r²SCAN predicts that hexagonal NaZr4Al3C5Sb2 (P-6m2) has a net magnetization of 0.00 μB per atom.